Computed values

We ran one-shot HSE06 on r2SCAN+rVV10 orbitals and geometries on an unsupported (111) nanosheet comprising 4 cationic layers of orthorhombic Pca21-ZrO2 (P ∥ c, OH⁻(ads) on the P+ face and H⁺(ads) on the P− face, 1 of each per 46 Å² cell) (remark: this method missed its lab check; sensitive to the arrangement of H; the k-mesh can miss a band edge) and found that its ionisation energy from the bulk band edge (polarisation's positive face) is 7.62 eV and its IE from the bulk valence band edge (P⁻ face) is 7.28 eV.
When a free-standing brookite TiO2(010) slab with 4 cation layers (indices based on a 9.2 × 5.4 × 5.1 Å unit cell, bare surfaces) is calculated with one-shot HSE06 on r2SCAN+rVV10 orbitals and geometries (remark: this method missed its lab check; the k-mesh can miss a band edge), the ionization energy from the bulk VBM averaged over both surfaces is 8.05 eV.
When a free-standing (001) film of 6 cation layers cut from polar orthorhombic (Pca21) HfO2 (polar axis c, with 4 H2O taken up on each face and 1 × (H⁺ taken off on the positive face and H⁺ added on the negative face) per 26 Å² cell) is calculated with r2SCAN+rVV10 (remark: not checked against measurements; some molecules are loosely bound and turn easily; sensitive to the arrangement of H; the k-mesh can miss a band edge), the ionization energy (IE) of the surface toward which the polarization points is 6.61 eV, the E_vac − E_VBM at the negative polar surface is 6.65 eV, the electron affinity of the positive polar surface is 1.69 eV, the electron affinity χ of the negatively poled surface is 1.73 eV and the calculated bandgap (counting any surface states) is 4.92 eV.
We ran HSE06 on r2SCAN+rVV10 geometries on a free-standing (100) film of 6 cation layers cut from antipolar orthorhombic (Pbca) Hf0.5Zr0.5O2 (indexed on a 10.0 × 5.2 × 5.1 Å cell, Hf and Zr in alternate planes, with 4 H2O taken up on each face per 27 Å² cell) (remark: this method missed its lab check; some molecules are loosely bound and turn easily; sensitive to the arrangement of H; the k-mesh can miss a band edge) and found that its ionization energy from the bulk VBM averaged over both surfaces is 8.78 eV.
When a free-standing (100) film of 6 cation layers cut from β (C2/m) Ga2O3 (indexed on a 12.2 × 3.0 × 5.8 Å cell, 2×1 cell, bare) is calculated with one-shot HSE06 on r2SCAN+rVV10 orbitals and geometries (remark: this method missed its lab check; the k-mesh can miss a band edge), the ionization energy from the bulk VBM averaged over both surfaces is 8.17 eV.
We ran r2SCAN+rVV10 on the 6-cation-layer free-standing (10-10) slab of hexagonal wurtzite ZnO (P63mc) (2×1 slab, coverage of 2 NH3 per 34 Å² on each face) (remark: the same calculation in HSE06 missed its lab check; sensitive to the arrangement of H; the k-mesh can miss a band edge) and found that its ionization energy from the bulk VBM averaged over both surfaces is 4.54 eV.
When the 6-cation-layer free-standing (10-10) slab of hexagonal wurtzite GaN (P63mc) (2×1 slab, coverage of 5 H2O per 33 Å² on each face) is calculated with one-shot HSE06 on r2SCAN+rVV10 orbitals and geometries (remark: not checked against measurements; some molecules are loosely bound and turn easily; sensitive to the arrangement of H; the k-mesh can miss a band edge), the IP (average of both sides) is 7.60 eV, the mean electron affinity of the two faces is 4.14 eV and the calculated bandgap (counting any surface states) is 3.46 eV.
When a freestanding (110) film of cubic-phase CeO2 (fluorite, space group Fm-3m) with a thickness of 8 cation layers (each surface carrying 6 added H2O per 42 Å²) is calculated with one-shot HSE06 on r2SCAN+rVV10 orbitals and geometries (remark: this method missed its lab check; some molecules are loosely bound and turn easily; sensitive to the arrangement of H; the k-mesh can miss a band edge), the ionization energy from the bulk VBM averaged over both surfaces is 7.58 eV.
We ran r2SCAN+rVV10 on a free-standing (101) slab of tetragonal (P42/nmc) HfO2 with 6 cation layers (indexed on a 3.6 × 3.6 × 5.2 Å cell, bare, doped with 1 Ti for Hf per 45 Å² cell, dopants in the outermost cation layer) (remark: not checked against measurements; includes the doped film's leaving its phase; the k-mesh can miss a band edge) and found that its ionization energy of the surface near the dopants is 7.28 eV, its IE (face away from the dopants) is 4.87 eV, its χ (dopant-side surface) is 4.58 eV, its depth of the conduction band minimum below the vacuum level of the far face is 2.17 eV and its calculated bandgap (counting any surface states) is 2.70 eV.
When the 10-cation-layer free-standing (11-20) slab of hexagonal wurtzite AlN (P63mc) (εxx = εyy = +2%, clean slab) is calculated with r2SCAN+rVV10 (remark: not checked against measurements; the k-mesh can miss a band edge), the IP (average of both sides) is 5.99 eV, the mean electron affinity of the two faces is 2.45 eV and the calculated bandgap (counting any surface states) is 3.54 eV.
We ran r2SCAN+rVV10 on a free-standing (101) slab of tetragonal (P42/nmc) HfO2 with 6 cation layers (hkl for a 3.6 × 3.6 × 5.2 Å cell, bare, 2 × (Hf → Dy) and 1 V_O per 45 Å² cell, dopants mid-slab) (remark: not checked against measurements; the doped film is only metastable; the k-mesh can miss a band edge; 4f levels left out) and found that its higher of the two faces' vacuum levels minus the valence band edge energy is 7.16 eV, its lower of the two faces' vacuum levels minus the valence band edge energy is 6.75 eV, its electron affinity χ on the side with the higher vacuum level is 2.76 eV, its electron affinity relative to the lower of the film's two vacuum levels is 2.35 eV and its calculated bandgap (counting any surface states) is 4.40 eV.